DFT results

compound, symmetry, theory, remark, computed band gap [eV], expt.
Ru₂OsCu intermetallic, P6̄m2, DFT-r2SCAN, -, 0.00, -
BaFe₂OSe₂, Pmmn, DFT-HSE06, -, 2.95, -
F₂Hg₂Sr₂Te₃, I4̄m2, DFT-HSE06, -, 1.28, -
Ac₂BiBr₃O₃, P2₁/m, DFT-r2SCAN, -, 4.04, -
Ga₂S₃ (gallium sulfide), C2/m, DFT-r2SCAN, -, 1.01, Ga2S3 (Cc): band gap 3.4 eV
Cs₂FeAuBr₆ (cesium iron gold bromide), I4/mmm, r2SCAN+rVV10, -, 0.38, -
Tb2Ru2CuSi, C2/m, DFT-r2SCAN, 4f levels left out, 0.00, -
AsF₆Li₃, P1, DFT-r2SCAN, -, 5.21, -